{"formula": "fergusonite lanthanum niobate", "case": "S at the O position (S_O) (site 2 of 2), 1 in 16", "xc": "hybrid DFT (HSE06)", "remark": "doubtful: it includes the strain energy of another functional's geometry", "ΔE_sub [eV]": 3.52}
{"formula": "B₂Ir₅Mg₂Ti", "sg": "P4/mbm, No. 127", "case": "Ag at the Ir position (Ag_Ir) (4-fold site), 1 in 20", "xc": "hybrid DFT (HSE06)", "ΔE_sub [eV]": 2.73}
{"formula": "ordered TaW₀.₅Mo₀.₅S₄", "sg": "Imm2, No. 44", "case": "As at the S position (As_S) (site 4 of 4), 1 in 16", "xc": "DFT (LDA)", "remark": "doubtful: it includes the strain energy of another functional's geometry", "ΔE_sub [eV]": 2.24}
{"formula": "Cu₂Ti", "sg": "P6₃/mmc, No. 194", "case": "Fe at the Cu position (Fe_Cu) (site 1 of 2), 1 in 24", "xc": "SevenNet-0 (machine-learned potential)", "ΔE_sub [eV]": -0.11}
{"formula": "C₅Mo₂Si₂Ti", "sg": "R3m, No. 160", "case": "In at the Ti position (In_Ti), 1 in 4", "xc": "DFT-PBEsol", "ΔE_sub [eV]": 3.08}
{"formula": "P4N6O", "sg": "Pnnm", "case": "Sb substituting for P (next to 4 N), 1 in 16", "xc": "MS1", "remark": "doubtful: it includes the strain energy of another functional's geometry", "ΔE_sub [eV]": 4.61}
{"formula": "Ca₂NiRh₃", "sg": "R3̄m, No. 166", "case": "Mn at the Ni position (Mn_Ni), 1 in 4", "xc": "DFT-PBEsol", "ΔE_sub [eV]": 0.26}
{"formula": "Mg2RhAl3", "sg": "R-3m", "case": "Au substituting for Rh, 1 in 4", "xc": "MS-PBEl", "remark": "doubtful: it includes the strain energy of another functional's geometry", "ΔE_sub [eV]": 1.06}
{"formula": "CuN₂P", "sg": "I4̄2d, No. 122", "case": "B at the P position (B_P), 1 in 8", "xc": "MACE-MPA-0 (machine-learned potential)", "ΔE_sub [eV]": -0.65}
{"formula": "In₃N₈Sc₄Y", "sg": "Pm, No. 6", "case": "P at the N position (P_N) (site 5 of 8), 1 in 16", "xc": "DFT (r2SCAN)", "ΔE_sub [eV]": 2.47}
{"formula": "NbO₈V₂W", "sg": "Cm, No. 8", "case": "Cl at the O position (Cl_O) (site 4 of 8), 1 in 24", "xc": "DFT-PBEsol", "remark": "doubtful: the cell isn't fully relaxed", "ΔE_sub [eV]": 3.65}
{"formula": "Sr₂AlNbO₆ (strontium aluminum niobate)", "sg": "Fm3̄m, No. 225", "case": "Ir at the Al position (Ir_Al), 1 in 4", "xc": "r²SCAN+D3(BJ)-ATM", "ΔE_sub [eV]": 6.93}
{"formula": "In₃NP₂", "sg": "Cm, No. 8", "case": "C at the N position (C_N) (site 2 of 2), 1 in 6", "xc": "DFT (r2SCAN)", "ΔE_sub [eV]": 2.23}
{"formula": "CsRb3K2As2", "sg": "P3m1", "case": "Sr substituting for Cs, 1 in 4", "xc": "DFT (r2SCAN)", "ΔE_sub [eV]": -0.21}
{"formula": "MgC₂ (magnesium acetylide)", "sg": "P4₂/mnm, No. 136", "case": "Ge at the Mg position (Ge_Mg), 1 in 16", "xc": "PET-OMat-S (machine-learned potential)", "ΔE_sub [eV]": 3.80}
{"formula": "B₄Ta₃", "sg": "Immm, No. 71", "case": "Ru at the Ta position (Ru_Ta) (7-fold site), 1 in 15", "xc": "hybrid DFT (HSE06)", "ΔE_sub [eV]": 1.73}
{"formula": "Zr2NiGe2", "sg": "C2/m", "case": "Cu substituting for Ni, 1 in 6", "xc": "SevenNet-0 (machine-learned potential)", "ΔE_sub [eV]": 0.66}
{"formula": "Ca₂Sr₅", "sg": "C2/m, No. 12", "case": "Hf at the Ca position (Hf_Ca), 1 in 8", "xc": "hybrid DFT (HSE06)", "ΔE_sub [eV]": 3.01}
{"formula": "TaCo3", "sg": "P63/mmc", "case": "Rh substituting for Co, 1 in 18", "xc": "SevenNet-0 (machine-learned potential)", "ΔE_sub [eV]": -0.36}
{"formula": "NbRhSi", "sg": "Pnma, No. 62", "case": "Pt at the Rh position (Pt_Rh), 1 in 8", "xc": "DFT-PBEsol", "ΔE_sub [eV]": 0.03}
{"formula": "FeB-type zirconium monogermanide", "case": "Ta at the Zr position (Ta_Zr), 1 in 16", "xc": "DFT (r2SCAN)", "ΔE_sub [eV]": 1.72}
{"formula": "AlCu₂Hf", "sg": "P6₃/mmc, No. 194", "case": "Si at the Al position (Si_Al), 1 in 8", "xc": "optB88-vdW", "remark": "doubtful: it includes the strain energy of another functional's geometry", "ΔE_sub [eV]": 0.28}
{"formula": "Ge₃Mg₄Sr", "sg": "P4/mmm, No. 123", "case": "Ba at the Sr position (Ba_Sr), 1 in 4", "xc": "DFT-PBEsol", "ΔE_sub [eV]": -0.24}
{"formula": "Ge₄Ni₆Sc", "sg": "P6̄m2, No. 187", "case": "Ga at the Ge position (Ga_Ge) (9-fold site), 1 in 12", "xc": "SOGGA11", "remark": "doubtful: it includes the strain energy of another functional's geometry", "ΔE_sub [eV]": 0.29}